compound; space group; system; method; remark; result
reaction Ru(cymene)(chd)* → Ru(chd)* + cymene* on Ru(10-15) precovered with 11.8 H per nm²; -; 1.69 nm² cell, chd: 1,3-cyclohexadiene, cymene: p-cymene; rev-vdW-DF2; "this method missed its lab check on clean surfaces' barriers; an adsorbate's ring lies on the surface, and has nearly left its metal; an adsorbed state may be short-lived; it may split as it lands; the barrier may be far too high, as the path may not begin at the reactant's lowest pose; the barrier may be far too high, as the top wasn't joined to the reactant; no saddle, as the path falls straight to the products"; energy of the proposed path's top above the adsorbed reactant 0.45 eV
crystalline LiF; Fm-3m; etch reaction LiF(s) + 2 NMe3(g) → LiF(NMe3)2(g); RPBE//r2SCAN+rVV10; only r2SCAN+rVV10 has a lab check's verdict; overall reaction energy per atom removed 1.14 eV
monoclinic ZrO₂; #14; silicon–strontium defect pair (SiZr–SrZr), charge -1, spin 1/2, about C1 symmetry, nucleus: Si with 4 O at 1.62 to 1.69 Å, part of the defect, 3.07 Å from the atom with the most spin; PBEsol on HSE06 geometries; "this charge is never the stable one; the isotropic part lacks core polarization"; "isotropic ²⁹Si hyperfine coupling a 11.2 MHz; axial ²⁹Si hyperfine coupling b (A∥ = a + 2b) -0.52 MHz"
amorphous InGaO_x (In/Ga = 1/1); -; O atom (bonded to 2 In and 1 Ga at 1.80 to 2.18 Å), defect-free, quenched sample 6; LAK on r2SCAN geometries; "such values missed their lab check; a learned potential made the glass"; quadrupole coupling C_Q of ¹⁷O 4.98 MHz
polar orthorhombic (Pca21) ZrO₂ with Mg on 6.25% of the cation sites and Nb on 12.5% of the cation sites; -; stress-free, one quasi-random Zr26Nb4Mg2O64 cell, uniform polarization reversal with the polar and spacer layers swapping roles; DFT-LDA; not checked against measurements; "energy of the reversed state relative to the start, with the dopants left in place 1.0 meV per formula unit; spontaneous polarization (half the charge switched along c) 56.0 μC/cm²"
α-cristobalite SiO2(101) with 4.9 single silanols per nm²; -; "Al atom (in CH6AlN2; bonded to N and C, and to 2 O of the surface) of the adsorbed product of the step O-AlMe2* + N2H4 → O-AlMe(NHNH2)* + CH4 (earlier: AlMe3 monomer binds at O-H and loses Me as CH4), coverage 0.61 per nm²"; PBEsol ΔSCF on r2SCAN+rVV10 geometries; "its lab check passed, but had no case like this; its calibration, in a metal, may not carry over; the product may have lower forms"; core-level Al 2p3/2 binding energy (from the vacuum level of the adsorbate-free surface, calibrated to one measured line) 79.45 eV
clean Si₀.₅Ge₀.₅(001)-(2×1) surface; -; "band of the wag of SiH2 bonded to C and Si (mixed with the Si-C stretch of CH3 bonded to Si; rock of CH3 bonded to Si; one mode per cell) at the reacting site after the step SiH3CH3(g) → SiH2CH3* + H* (at the two atoms of one dimer (bare Si and bare Si)), 2.5 nm² cell"; DFT (PBEsol); "not checked against measurements; the product may have lower forms; rough, from few k-points"; infrared intensity (per cell, summed over both in-plane directions) 22 km/mol
a shorted capacitor of polar (Pca21) HfO2 (001) between W(110) electrodes; -; 8 cation planes thick, bcc W strained to fit the film, abrupt single-domain model, polarization counted from cubic fluorite; r2SCAN+rVV10; not checked against measurements; out-of-plane electric field in the film (negative if it opposes the polarization) 2.8 MV/cm
WS₂; -; primary knock-on tungsten atom, 2H polytype, bonded to 6 S, 150-atom cell at 0 K, at r2SCAN+rVV10's lattice, kicked about 3° off [-1010], 38° from pointing at a bonded neighbour, on a line that passes 1.5 Å from the S atom 1.9 Å ahead, one trajectory after a recoil of 32.6 eV; r2SCAN meta-GGA; "not checked against measurements; may be off, as a trajectory didn't conserve energy well"; potential energy over the perfect crystal's (at the trajectory's highest frame) 27.09 eV
amorphous InGaZn₄O₇ with an amorphous HfO₂ overlayer; -; "Hf atom (bonded to 5 O at 2.03 to 2.22 Å and 1 N at 2.34 Å; bonded to the added N; 0.4 Å into the amorphous HfO2 from the interface) at an O vacancy with added N (charge +1; 0.2 Å into the amorphous HfO2 from the interface) in a stack"; PBEsol ΔSCF on HSE06 geometries; "atoms' shifts narrowly missed their lab check; one small model of the interface; the frozen core made Hf's shifts 21% too large in test molecules"; "core-level Hf 4f binding-energy shift (relative to the mean line inside the amorphous HfO2 without the defect) 0.11 eV; initial-state part of the Hf 4f shift (relative to the mean line inside the amorphous HfO2 without the defect) 0.20 eV; final-state (screening) part of the Hf 4f shift (relative to the mean line inside the amorphous HfO2 without the defect) -0.09 eV"
wurtzite AlN; -; titanium–zirconium defect pair (TiAl–ZrAl), charge +1, spin 1/2, about Cs symmetry, nucleus: Ti with 4 N at 1.94 to 2.07 Å, part of the defect and with the most spin; DD-PBE0 on HSE06 geometries; "transition-metal guests' couplings missed their lab check; much of the isotropic part may be the PAW potential's error; the orbital term is left out, and may be large"; isotropic ⁴⁷Ti hyperfine coupling a 34.7 MHz
diamond cubic Si; -; bismuth–bismuth defect pair (BiSi–BiSi), net spin 1 μB at charge +1 and 0 μB at charge 0; DD-r2SCAN; "one charge is never the lowest (negative U); it has rearranged away from the named sites; the pair isn't bound at some charges; such values missed their lab check"; relaxation energy (charge +1, from the geometry of charge 0) 0.35 eV
V_O–H complex near the a-HfO₂/a-Al₂O₃ interface; -; 0.9 Å into the amorphous Al2O3 from interface 1; HSE06 hybrid DFT; "one site in one model; includes a wider rearrangement of the stack; not checked against measurements"; binding energy (positive if bound) relative to interstitial H 4.6 Å into the amorphous Al2O3 (Fermi level at the CBM of amorphous HfO2) 0.74 eV
hydroxylated α-Al₂O₃(0001) with a bridging OH density of 15.3 nm⁻²; -; band of the Al-O stretch of OH bonded to two Al and Hf (one mode per cell) at the reacting site before the step O-H* + O-Hf(OH)3* → (O)2Hf(OH)2* + H2O (earlier: HfCl4 binds at O-H and loses Cl as HCl, then H2O replaces the grafted group's Cl with OH, releasing HCl (three times)), 1.4 nm² cell; DFT (PBEsol); "such values missed their lab check in r2SCAN+rVV10; less sure, as it couples to atoms that were held"; harmonic wavenumber 635 cm-1
HfZrO4; Pc; Al on Hf's site next to Ti on Hf's site, polar orthorhombic phase, Hf and Zr in alternate (001) planes, charge 0, spin 1/2, about C1 symmetry, nucleus: Hf with 7 O at 2.05 to 2.30 Å, 3.61 Å from the atom with the most spin; PBEsol on HSE06 geometries; a lower, rearranged state exists; net spin on the atom (in its Voronoi cell) 0.002 electrons
amorphous mixed oxide of indium, gallium and zinc in the atomic proportions 4:1:1; -; "In atom (bonded to 5 O and 1 H; to 6 O without the defect; 1.80 Å from the defect) at interstitial H (charge -1; as H on metal; nearest metals Zn at 1.7 Å, In at 1.8 Å, Ga at 2.8 Å, In at 3.3 Å and In at 3.4 Å)"; r2SCAN meta-GGA; "not checked against measurements; a learned potential made the glass; usually not the lowest form at this charge; without the cell's charged background, about 0.2 eV higher per unit of positive charge; with the core hole its sign may differ"; "initial-state In 1s binding-energy shift (relative to its element's mean in the defect-free film) 0.06 eV; initial-state In 1s binding-energy shift (relative to the same atom without the defect) 0.24 eV"
hydroxylated m-HfO₂(1̄11) with 2.3 terminal and 2.3 bridging OH groups per nm²; -; "band of the O-H stretch of hydrogen-bonded OH bonded to two Hf (the 3rd highest in wavenumber of 3 such; one mode per cell) at the reacting site after the step O-H* + TiCl4 → O-TiCl3* + HCl, 1.3 nm² cell"; r2SCAN+rVV10; the product may have lower forms; "mean length of the stretching bonds 0.999 Å; Cartesian force constant between the bond's two atoms (along the bond) 33.1 eV/Å²; hydrogen-bond length from H to O 1.71 Å"
the reaction Ir(hfac)(CO)2* → Ir(CF3C(O)CC(CF3)O)(CO)2* + H* on Ir(211) precovered with 5.5 H per nm²; -; 1.82 nm² cell, hfac: hexafluoroacetylacetonate; rev-vdW-DF2; -; "C-H distance in the transition state (breaking bond) 1.51 Å; magnitude of the transition state's imaginary frequency (rigid slab) 905 cm-1; net Bader charge on the adsorbate in the transition state -0.55 e; zero-point correction to the forward barrier -0.16 eV"
gas-phase silyl group transfer between Al(CH₃)₂Cl and Si₂Cl₆ producing Al(SiCl₃)(CH₃)Cl and SiCl₃CH₃; -; -; transition-state theory with Eckart tunneling on ωB97M-V//ωB97X-D3(BJ); not checked against measurements; "log10 of the rate constant in cm³ molecule⁻¹ s⁻¹ (100 °C, high-pressure limit) -31.3; log10 of the rate constant in cm³ molecule⁻¹ s⁻¹ (200 °C, high-pressure limit) -28.1; log10 of the rate constant in cm³ molecule⁻¹ s⁻¹ (300 °C, high-pressure limit) -26.0; log10 of the rate constant in cm³ molecule⁻¹ s⁻¹ (400 °C, high-pressure limit) -24.5"
MgCl₂ on PtSe₂ (antiparallel heterobilayer, AbC AcB → AbC BaC sliding); -; sites lettered from the bottom, anions in capitals, strained to a common lattice; optB86b-vdW; not checked against measurements; "lattice constant 3.680 Å; change in the electrostatic potential step (vacuum above minus below) -34.0 mV; switchable 2D polarization (half the magnitude of the change in the vertical dipole per area) 0.150 pC/m"
cubic Y₂O₃; #206; germanium–nitrogen defect pair (GeY–NO), charge +1, spin 1/2, on the Y site with 6 O at a mean 2.28 Å, about C1 symmetry, nucleus: Ge with 3 O at 1.82 to 1.83 Å and 1 N at 1.86 Å, part of the defect, 1.86 Å from the atom with the most spin; DD-PBE0 on HSE06 geometries; -; "quadrupole coupling eQVzz/h of ⁷³Ge 37.4 MHz; net spin on the atom (in its Voronoi cell) -0.009 electrons"
an O vacancy near the interface of amorphous SiO2 on monolayer MoS2; -; 7.5 Å into the amorphous SiO2 from interface 1, at a site bonded to 2 Si; HISS; "one site in one model; includes a wider rearrangement of the stack; not converged with the cell's size; the same calculation in HSE06 missed its lab check"; transition level above valence band of monolayer MoS2 (+2/0) 0.06 eV
germanium vacancy (V_Ge) near the interface of SiO₂ with (001)-oriented Si₀.₅Ge₀.₅ biaxially strained to match silicon; -; 3.3 Å into the Si0.5Ge0.5 from interface 2, at a site bonded to 2 Ge + 2 Si; r2SCAN meta-GGA; "one site in one model; one charge is only metastable; a nearby site is lower; a lower state of another sort isn't counted; not converged with the cell's size; the same calculation in HSE06 missed its lab check"; transition level above valence band of Si0.5Ge0.5 (0/-1) -0.13 eV
hcp Hf (213̄4) twin boundary; -; -; PBEsol + SOC + Landauer transport; the same calculation in r2SCAN missed its lab check; "specific resistance 2.03 fΩ m²; mean electron reflection probability 52.4 %; Landauer conductance per area 0.2585 ×10¹⁵ S/m²"
Al_6/CoSi₂(111) (bare, Si-Co-Si-terminated); -; lowest flat-lying form; r2SCAN+rVV10; -; "shortest Al-Al distance within the cluster 2.57 Å; shortest distance to a surface Si atom 2.51 Å; net Hirshfeld spin moment on the cluster 0.0 μB; adhesion energy against the free cluster frozen in this shape (positive if bound) 15.68 eV"
polar orthorhombic (Pca21) ZrO₂ with Si on 3.12% of the cation sites and Ce on 3.12% of the cation sites; -; stress-free, one quasi-random Zr30SiCeO64 cell, uniform polarization reversal with the polar and spacer layers swapping roles; HSE06 on r2SCAN+rVV10 geometries; -; theoretical band gap (at the transition state) 4.05 eV
wurtzite GaN; -; aluminum–fluorine defect pair (AlGa–FN), charge +1, spin 1/2, about Cs symmetry, nucleus: Ga with 3 N at 1.94 Å, with the most spin; HSE06 hybrid DFT; this charge is never the stable one; "quadrupole coupling eQVzz/h of ⁶⁹Ga 36.1 MHz; field-gradient asymmetry η 0.15; net spin on the atom (in its Voronoi cell) 0.335 electrons; net s spin on the atom (in its PAW sphere) 0.078 electrons; net p spin on the atom (in its PAW sphere) 0.125 electrons; net d spin on the atom (in its PAW sphere) 0.005 electrons"
amorphous In-Ga-Zn oxide (In:Ga:Zn = 1:3:6); -; "O atom (neighbours Zn at 1.90 Å (which has 3 O), Zn at 1.93 Å (3 O), Zn at 1.99 Å (4 O), Zn at 2.08 Å (4 O); H at 2.29 Å; 1.85 Å from the defect) at an O vacancy with one H 4.0 Å away (charge 0; as H on metal; the missing O was bonded to 1 Ga and 3 Zn; the metals nearest to the vacant site are Zn at 1.6 Å, Zn at 1.7 Å, Zn at 1.8 Å, Zn at 3.5 Å and Zn at 3.5 Å)"; HSE06 on r2SCAN geometries; "not checked against measurements; a learned potential made the glass; this form is never the stable one in HSE06"; "isotropic ¹⁷O hyperfine coupling -43.6 MHz; principal ¹⁷O hyperfine value (smallest in size) -23.6 MHz; principal ¹⁷O hyperfine value (middle in size) -23.9 MHz; principal ¹⁷O hyperfine value (largest in size) -83.2 MHz"
RuTi; #221; silicon diffusing by the vacancy mechanism, on Ru's site, paired with a vacancy of Ru; r2SCAN meta-GGA; a structure wasn't relaxed in its final electronic state; "Bader charge of Si (at the transition state) 0.37 e; magnetic moment of Si (at the transition state) 0.03 μB; relaxation volume (at the transition state) 1.3 Å³; shortest Si-Ru distance (at the transition state) 2.26 Å; shortest Si-Ti distance (at the transition state) 2.68 Å"
decomposition of adsorbed MoF₄ to adsorbed MoF₃ and adsorbed F on silicon-terminated Mo₃Si(110) with 17.7 preadsorbed silicon atoms per square nanometer; -; 1.35 nm² cell; harmonic transition-state theory on r2SCAN+rVV10//rev-vdW-DF2; "the same calculation in rev-vdW-DF2 missed its lab check on clean surfaces' barriers; an adsorbed state may be short-lived; the surface itself rearranges; the search may have missed a lower arrangement of the layer; no saddle, as the path falls straight to the products"; log10 of the backward rate constant in s⁻¹ (300 °C, per site at unit coverages) -0.2
AuAl2; Fm-3m; free-standing 1.7 nm thick (100) film, 11 atomic layers, both faces Al-terminated, 300 K, current along [011]; r2SCAN meta-GGA; not checked against measurements; "ballistic conductance per width (Fermi level shifted by -0.2 eV) 16.6 G₀/nm; ballistic conductance per width (Fermi level shifted by -0.1 eV) 16.4 G₀/nm; ballistic conductance per width (Fermi level shifted by +0.1 eV) 14.1 G₀/nm; ballistic conductance per width (Fermi level shifted by +0.2 eV) 13.6 G₀/nm"
hydroxylated (001) surface of anatase TiO₂ with 4.7 terminal OH groups per nm²; -; "surface Ti atom (bonded to 5 O, and to N of the adsorbate; 1.5 Å below the adsorbate-free surface's top heavy atom; one of 2 alike) beside the adsorbed product of the step O-H* + Zr(NMe2)4 → O-Zr(NMe2)3* + HNMe2, coverage 0.78 per nm²"; r2SCAN ΔSCF on r2SCAN+rVV10 geometries; "its lab check passed, but had no case like this; the real surface's full reconstruction is left out; the product may have lower forms; less sure, as electrons probably drifted into a level that the hole pulls down; less sure for a transition metal in a compound"; "core-level Ti 2p3/2 binding-energy shift (relative to the substrate's own line) -0.38 eV; final-state (screening) part of the Ti 2p3/2 shift (relative to the substrate's own line) -0.09 eV"